Q: What does r²SCAN+rVV10 on r²SCAN geometries give for Mg interstitial in a-SiBCN with 8% H (q = 0, mean over supercells) (remark: not checked against measurements; the glass is a bond-switching model; the guest binds to a flaw of the glass in some cells)?
A: The barrier to migrate 10 Å from its lowest site is 3.10 eV.